Simulation summary

Aniline adsorbed on chlorinated monoclinic HfO₂(1̄11) surface with 2.3 terminal and 6.9 bridging Cl atoms per nm² (lateral cell area: 1.31 nm²) was studied in r2SCAN+rVV10 (remark: not checked against measurements; includes the strain of a crowded layer), where its molecular adsorption energy, E(surface + molecule) − E(surface) − E(molecule) equals -0.66 eV.

Within r2SCAN+rVV10, the reaction C4H3S* + H2 → thiophene + H* at a full inhibitor layer of thiophene (bound by thiophene → C4H3S* + ½ H2; 3.9 per nm²) on clean (100)-oriented TiN surface (lateral cell area: 1.78 nm²) (remark: this method missed its lab check on layers' densities and losses) is found to have an Ea from the adsorbed state of 0.64 eV, a saddle-point energy relative to the isolated reactants of 0.41 eV and a reaction energy from the separated reactants to the adsorbed products of -0.23 eV.